r²SCAN gives interstitial H near the interface of amorphous SiO2 on amorphous InGaZnO4 (0.6 Å into the amorphous SiO2 from interface 2, bonded to 1 O at charge +1, bonded to 1 Si at charge -1) (remark: one site in one model; shallow levels aren't counted) a charge state stable throughout the band gap of amorphous InGaZnO$_4$ of 1 e.
HISS gives Ga-site Si near the a-HfO$_2$/a-InGaZnO$_4$ interface (distance from interface 1 into the amorphous InGaZnO$_4$: 2.8 Å) (remark: one site in one model; shallow levels aren't counted) a charge state stable throughout the band gap of amorphous InGaZnO$_4$ of 1 e.
r²SCAN predicts that O vacancy with 2 added F atoms near the amorphous Al$_2$O$_3$/amorphous InGaZnO$_4$ interface (distance from interface 2 into the amorphous Al$_2$O$_3$: 5.1 Å) (remark: one site in one model; shallow levels aren't counted) has a charge state stable throughout the band gap of amorphous InGaZnO$_4$ of 0.00 e.